DFT results

transition-state theory on rev-vdW-DF2//r²SCAN+rVV10 gives SiH3(NSi2H6) adsorbed on a full inhibitor layer of butanethiol (bound by BuSH → C4H9S* + ½ H2; 5.6 per nm²), less one molecule per cell, on bare TiN(100) surface (1.78 nm² cell) (remark: not checked against measurements; its electronic state is in doubt; the reference layer relaxed to a lower form; with estimated vibrations) a log10 of the molecular desorption rate constant in s⁻¹ at 150 °C of 12.9.
transition-state theory on optB88-vdW//r²SCAN+rVV10 predicts that dimethylbis(methylcyclopentadienyl)hafnium adsorbed on a full inhibitor layer of aniline (bound by aniline → C6H6N* + ½ H2; 5.4 per nm²) on Cu(111) (clean surface) (1.48 nm² cell) (remark: not checked against measurements; with estimated vibrations) has a log10 of the molecular desorption rate constant in s⁻¹ at 150 °C of 11.5 and a log10 of the molecular desorption rate constant in s⁻¹ at 250 °C of 12.8.